Computed values

crystal & case & method & remark & result \\
\hline
α-cristobalite SiO$_2$(101) with 4.9 single silanols per nm², after adding 4.9 HCl per nm² & one impact of a neutral 25 eV Ar atom, incident along the normal, aimed at a point 0.1 Å from the highest Si atom, on a line that passes 1.42 Å from Cl 2.3 Å above the top and 0.07 Å from H 0.8 Å above the top, slab at 0 K & r2SCAN molecular dynamics & one trajectory, not a mean & maximum depth d$_{max}$ of Ar below the topmost host atom (negative above it) -0.11 Å; smallest projectile–Cl internuclear distance during the collision 1.96 Å; smallest projectile–H internuclear distance during the collision 1.76 Å; smallest projectile–O internuclear distance during the collision 1.90 Å; smallest projectile–Si internuclear distance during the collision 2.61 Å \\
β-Si$_3$N$_4$(0001), bare and reconstructed & one impact of a neutral 15 eV Ar atom, incident along the normal, aimed at a point 0.1 Å from the highest Si atom, on a line that passes 0.10 Å from Si 0.6 Å below the top and 1.66 Å from N at the top, slab at 0 K & r2SCAN molecular dynamics & one trajectory, not a mean & maximum depth d$_{max}$ of Ar below the topmost host atom (negative above it) -0.76 Å; smallest projectile–N internuclear distance during the collision 2.14 Å; smallest projectile–Si internuclear distance during the collision 1.62 Å; maximum Si recoil energy in the slab 3.83 eV; maximum N recoil energy in the slab 1.83 eV \\
freestanding 1LG & one impact of a neutral 50 eV Ar atom, incident along the normal, aimed at a point 0.1 Å from the middle of the widest gap between the top atoms, on a line that passes 1.32 Å from C at the top and 1.36 Å from C at the top, slab at 0 K & r2SCAN molecular dynamics & one trajectory, not a mean & maximum depth d$_{max}$ of Ar below the topmost host atom (negative above it) 0.19 Å; smallest projectile–C internuclear distance during the collision 1.71 Å; maximum C recoil energy in the slab 4.67 eV \\
molybdenum (110) with 0.5 monolayer of adsorbed oxygen in threefold hollow sites, forming a (2×1) superstructure & one impact of a neutral 50 eV Ar atom, incident along the normal, on a line that passes 0.72 Å from O 1.1 Å above the top and 0.97 Å from Mo 0.1 Å below the top, slab at 0 K & r2SCAN molecular dynamics & one trajectory, not a mean & maximum depth d$_{max}$ of Ar below the topmost host atom (negative above it) -1.08 Å; smallest projectile–Mo internuclear distance during the collision 1.52 Å; smallest projectile–O internuclear distance during the collision 1.38 Å; maximum Mo recoil energy in the slab 17.11 eV; maximum O recoil energy in the slab 8.83 eV \\
TiN(111), with a full layer of NH in the places of the next N & one impact of a neutral 25 eV Ar atom, incident along the normal, on a line that passes 1.44 Å from H 1.0 Å above the top and 1.54 Å from H 1.0 Å above the top, slab at 0 K & r2SCAN molecular dynamics & one trajectory, not a mean & maximum depth d$_{max}$ of Ar below the topmost host atom (negative above it) -0.18 Å; smallest projectile–H internuclear distance during the collision 1.84 Å; smallest projectile–N internuclear distance during the collision 1.93 Å; smallest projectile–Ti internuclear distance during the collision 1.74 Å; maximum Ti recoil energy in the slab 5.09 eV; maximum N recoil energy in the slab 2.27 eV \\
reconstructed F-terminated a-Al$_2$O$_3$ surface & one impact of a neutral 35 eV Ar atom, incident along the normal, aimed at a point 0.1 Å from the highest Al atom, on a line that passes 0.84 Å from F 1.3 Å above the top and 0.10 Å from Al at the top, slab at 0 K & r2SCAN molecular dynamics & one trajectory, not a mean; a learned potential made the glass & maximum depth d$_{max}$ of Ar below the topmost host atom (negative above it) -1.07 Å; smallest projectile–Al internuclear distance during the collision 1.67 Å; smallest projectile–F internuclear distance during the collision 1.56 Å; smallest projectile–O internuclear distance during the collision 1.97 Å; maximum Al recoil energy in the slab 6.05 eV; maximum O recoil energy in the slab 2.73 eV \\
silicon (100) (clean p(2×2) buckled-dimer starting surface, added fluorine coverage 13.5 nm⁻²) & one impact of a neutral 25 eV Ar atom, incident along the normal, aimed at a point 0.1 Å from the highest atom, which is F, on a line that passes 0.10 Å from F 1.0 Å above the top and 1.01 Å from Si 0.2 Å below the top, slab at 0 K & r2SCAN molecular dynamics & the slab is thin for this impact; one trajectory, not a mean & maximum depth d$_{max}$ of Ar below the topmost host atom (negative above it) -0.31 Å \\